Crystal	Case	Method	Remark	Core-level Si 2p binding-energy shift (relative to the mean line inside the Si without the defect) [eV]	Initial-state part of the Si 2p shift (relative to the mean line inside the Si without the defect) [eV]	Final-state (screening) part of the Si 2p shift (relative to the mean line inside the Si without the defect) [eV]
model structure 2 for the SiO₂-on-Si(001) system	Si atom (bonded to 2 O at 1.61 to 1.62 Å and 2 Si at 2.42 to 2.45 Å; 0.6 Å from the defect's centre; 1.3 Å into the Si from the interface) at a regular Si-Si bond with added Cl (charge -1; 1.1 Å into the Si from the interface) in a stack	PBEsol ΔSCF on HSE06 geometries	atoms' shifts narrowly missed their lab check; one small model of the interface; the passivant doesn't stay bonded at the defect; the frozen core made Si's shifts 12% too large in test molecules	1.18	0.52	0.66